AuZn2Ga (space group P4/mmm) | vdW-DF3-opt1 | density of states within about 0.2 eV of the Fermi level 0.283 states/eV per atom